Simulation summary

crystal	case	functional	increase in potential energy at t = 10.3 fs [eV]	increase in potential energy at t = 19.3 fs [eV]	increase in potential energy at t = 32.8 fs [eV]	increase in potential energy at t = 49.3 fs [eV]	increase in potential energy at t = 68.8 fs [eV]	increase in potential energy at t = 92.8 fs [eV]
Si(111) with one Si-H bond per outermost atom, of which 0.9 per nm² are converted to Si-F	recoil ejection of SiF from the surface, 8.119 eV of recoil energy imparted along the outward normal to the entire SiF moiety, attached via 3 Si–Si bonds with its Si lying 1.63 Å beneath the topmost atom, 1.15 nm² simulation cell, 0 K, single run	r2SCAN molecular dynamics	1.17	2.95	4.87	5.61	6.26	7.07